Calculated properties

Task: estimate the OFR2 result for CoPtRuTa (Pmmm, No. 47) (remark: doubtful: it includes the strain energy of another functional's geometry).
Answer: formation energy per atom -0.43 eV atom⁻¹

Q: What does r2SCAN meta-GGA give for FeScW (Imma, No. 74)?
A: The density of states within about 0.4 eV of the Fermi energy is 0.725 states/eV per atom, the spin polarization ratio near the Fermi energy is 7.57 % and the maximum spin magnetic moment on a single atom is 1.940 Bohr magnetons.

Q: What does r2SCAN meta-GGA give for Cu2InAlS2TeSe (P1) (2 + 2 superlattice)?
A: The formation energy per atom is -0.64 eV atom⁻¹.

Task: estimate the BEEF-vdW result for Fe₂LaSn₂ (I4/mmm, No. 139).
Answer: net spin moment 1.03 μB/atom

Q: What does SOGGA11 give for BPd₂ (I4/mcm, No. 140)?
A: The calculated energy band gap is 0.00 eV.

Q: What does MACE-MPA-0 (machine-learned potential) give for NbO₄Ru (Cmmm, No. 65) (1 + 1 superlattice)?
A: The Debye temperature from elastic constants is 458.7 K.

Task: estimate the M08-SO result for BaBiCdH (P4/nmm, No. 129).
Answer: median optical transition energy E_med 5.264 eV

Task: estimate the DFT (PBEsol) result for Co₂CuSn (P4/mmm, No. 123).
Answer: theoretical density 9.855 g/cc, mean nearest-neighbour distance 2.588 Å, a 3.784 Å, unit cell dimension c 3.531 Å and mean Cu–neighbor distance (14 nearest neighbors) 2.748 Å